DFT results

[r2SCAN on r2SCAN+rVV10 geometries] substrate-free GeO2 film (tetragonal rutile, P42/mnm) with (110) orientation and 6 layers of cations, 2×1 supercell, non-passivated, 2 Sc_Ge and 1 V_O in each 36 Å² cell, dopants placed in the outermost cation layer (remark: not checked against measurements): solution energy (taking up bixbyite Sc2O3 and giving off rutile GeO2) = 0.158 eV per Sc, vacuum-level step change ΔΔE_vac (doped minus undoped, dopant side minus opposite side) = -0.96 eV